Task: estimate the DFT (r2SCAN) result for BeSiP₂ [P4̄m2, #115].
Answer: energy of formation -0.45 eV/atom

Task: estimate the a learned potential, which relaxed it where DFT didn't result for La2Lu4PdAg2 [I4/mmm].
Answer: volume, as a learned potential alone relaxes it 25.43 Å³ per atom, formation energy, as a learned potential alone relaxes it -0.322 eV per atom and energy above rivals, as a learned potential alone relaxes it 35 meV per atom

Q: What does DFT (r2SCAN) give for KBaCu2As2 [P-3m1]?
A: The energy of formation is -0.63 eV/atom.

Q: What does DD-RSH-CAM with spin-orbit coupling give for KGa₃ [I4̄m2, #119]?
A: The calculated excess of the least direct gap over the band gap by DD-RSH-CAM is 0.12 eV.